First-principles data

formula, symmetry, system, theory, remark, result
MgCdZn4S6, Pmm2, -, AK13, -, computed band gap 3.55 eV
Ba3Lu4O9, R3, -, r²SCAN+D3(BJ), -, average high-frequency dielectric constant 4.023; polarization-averaged long-wavelength refractive index 2.006; optical anisotropy Δn (n_e − n_o) 0.035
Ga₃In₂P₄Sb, R3m, +1.6% isotropic strain within the (0001) plane, r²SCAN, without LO-TO splitting, highest phonon wavenumber at q = 0 (without LO–TO splitting) 361 cm-1
PtRhRuW, Pmmm, -, HSE, -, volume per atom 14.2 Å3/atom